Formula	Functional	E_vac − E_F [eV]	Energy of ordering [meV]	Film force per width F/w [N/m]	Separation work [J/m^2]
Pd(100)|MgO|NiO|NiO at +2% strain	r²SCAN	3.87	130	-7.89	1.05